compound & space group & system & theory & work function φ [eV] \\
\hline
(001)-oriented As2BaRh surface & #63 & - & r2SCAN+rVV10 & 3.40 \\
(210)-oriented GeMnZr surface & #62 & - & r²SCAN & 4.31 \\
(112)-oriented Fe2GaNi5 surface & #123 & - & r²SCAN & 4.86 \\
(510)-oriented Ni2PtSi4 surface & #12 & no spin & r²SCAN & 4.91 \\
In3SbSe2 & I4/mmm & (110) surface & r2SCAN+rVV10 & 4.24 \\
Ta3Si2 & P4/mbm & (201) surface & r²SCAN & 4.50 \\
(0001)-oriented BiLuO2 surface & #166 & - & r²SCAN & 3.47 \\
(103)-oriented Hf2RhTa2 surface & #139 & - & r²SCAN & 3.86 \\
(114)-oriented alpha-NbPd3 surface & - & - & r²SCAN & 4.53 \\
(1-31)-oriented C16RuTa8Ti7 surface & #2 & - & r²SCAN & 3.77 \\
(111)-oriented Ba2Ge3Pd surface & #69 & - & GGA-PBEsol & 3.18 \\
(110)-oriented ErIrP surface & #109 & - & r²SCAN & 3.87 \\
(010)-oriented BiCZr3 surface & #63 & - & r²SCAN & 4.11 \\
(20-21)-oriented Al3Th surface & #194 & - & r²SCAN & 4.01 \\
YMg2Pt & Cmcm & (130) surface & r²SCAN & 3.57 \\
(100)-oriented Ni5S8 surface & #216 & no spin & r2SCAN+rVV10 & 5.53 \\